Simulation summary

We ran HSE06 on K7RbPd4S4Se4 in P1 (remark: doubtful: it includes the strain energy of another functional's geometry) and found that its enthalpy of mixing ΔH_mix from the Cm end members Rb₂PdSSe and K₂PdSSe is 1.314 meV per atom.
When Rb₃K₅Pd₄S₄Se₄ in P1 is calculated with PBEsol, the enthalpy of mixing ΔH_mix from the Cm end members Rb₂PdSSe and K₂PdSSe is 3.556 meV per atom.